Simulation summary

PET-OMAD-S (machine-learned potential) predicts that K4HgP2 (R-3m) has an average κL at room temperature of 0.927 W/m·K, a κ_lat ⊥ c at room temperature of 0.896 W/m·K, a c-axis lattice thermal conductivity at room temperature of 0.991 W/m·K and a κl,avg (300 K, no isotope scattering) of 0.929 W/m·K.
PET-OMAD-S (machine-learned potential) gives GaAl2As3 (P3m1) an average κL at room temperature of 34.36 W/m·K, a κ_lat ⊥ c at room temperature of 36.45 W/m·K, a c-axis lattice thermal conductivity at room temperature of 30.18 W/m·K and a κl,avg (300 K, no isotope scattering) of 34.67 W/m·K.